First-principles data

amorphous (PbO)0.541(Bi2O3)0.081(TeO2)0.378; r²SCAN with HSE06's shift (remark: a learned potential made the glass); calculated Tauc gap: 3.26 eV; refractive index at 633 nm: 2.246
amorphous Si20Sb28Te5Se47 (at.%); r²SCAN+rVV10 (remark: a learned potential made the glass); density: 4.411 g/cm³; Young's modulus: 17.9 GPa; mean coordination: 2.72; mean bond length: 2.516 Å; formation energy: -0.213 eV/atom
amorphous Ge29As5Te40Se26 (at.%); r²SCAN with HSE06's shift (remark: a learned potential made the glass); refractive index at 1550 nm: 3.621
amorphous Si48As22Se30 (at.%); r²SCAN with HSE06's shift (remark: a learned potential made the glass; this method failed a lab check: Tauc gap, between like materials); calculated Tauc gap: 1.71 eV
amorphous Si11S50Te39; r²SCAN+rVV10 (remark: a learned potential made the glass); density: 3.726 g/cm³; Young's modulus: 14.5 GPa; mean coordination: 2.33; mean bond length: 2.387 Å; formation energy: -0.121 eV/atom
amorphous Sb50Te50; r²SCAN+rVV10 (remark: a learned potential made the glass); density: 5.914 g/cm³; Young's modulus: 20.7 GPa; mean coordination: 2.69; mean bond length: 2.900 Å; formation energy: 0.0294 eV/atom
amorphous Sb40Te22S38 (at.%); DFT (r2SCAN) (remark: a learned potential made the glass); static dielectric constant: 34.5
amorphous Si0.66Al0.34O0.859N0.648; r²SCAN+rVV10 (remark: a learned potential made the glass); density: 2.835 g/cm³; Young's modulus: 149 GPa; mean coordination of the cations: 4.08; mean bond length: 1.738 Å; formation energy: -2.13 eV/atom
amorphous (La2O3)0.538(ZrO2)0.462; r²SCAN with HSE06's shift (remark: a learned potential made the glass); calculated Tauc gap: 5.09 eV; refractive index at 633 nm: 2.102
amorphous Hf77La18Ba5 oxide; r²SCAN+rVV10 (remark: a learned potential made the glass); density: 8.456 g/cm³; Young's modulus: 119 GPa; mean coordination of the cations: 6.44; mean bond length: 2.223 Å; formation energy: -3.73 eV/atom
amorphous Si0.5Al0.34Y0.16O1.384N0.244; r²SCAN+rVV10 (remark: a learned potential made the glass); density: 3.158 g/cm³; Young's modulus: 111 GPa; mean coordination of the cations: 4.53; mean bond length: 1.864 Å; formation energy: -2.87 eV/atom
amorphous (TiO2)0.675(Al2O3)0.325; r²SCAN with HSE06's shift (remark: a learned potential made the glass); calculated Tauc gap: 4.14 eV; refractive index at 633 nm: 2.103
amorphous Si0.83Y0.17O0.539N0.917; DFT (r2SCAN) (remark: a learned potential made the glass); static dielectric constant: 9.73
amorphous H41B30C15N14 (1.856 g/cc); DFT (r2SCAN) (remark: a learned potential made the glass); static dielectric constant: 5.86
amorphous (Bi2O3)0.538(PbO)0.231(TiO2)0.138(ZrO2)0.092; r²SCAN+rVV10 (remark: a learned potential made the glass); density: 7.861 g/cm³; Young's modulus: 42.3 GPa; mean coordination of the cations: 5.02; mean bond length: 2.246 Å; formation energy: -1.66 eV/atom
amorphous Ge5Si20S75 (at.%); a learned potential; density: 1.773 g/cm³; number density: 32.08 atoms/nm³; mean coordination: 2.516